Computed values

Rb2Se3 in Cmc21
functional: r²SCAN+rVV10
ΔEf: -0.97 eV per atom

BiLa4Sb3 in #139
functional: r²SCAN+rVV10
ΔEf: -1.47 eV per atom

KNaO4Te in #11
functional: r2SCAN
ΔEf: -1.46 eV per atom

AgCuO4Pb in #74
functional: r2SCAN
ΔEf: -0.61 eV per atom